As2Mo6NdS6 (space group R-3, rhombohedral) by DFT (r2SCAN) => K0 82 GPa
S3Se4Ta21 (space group C2/m, monoclinic) by DFT (r2SCAN) => K0 119 GPa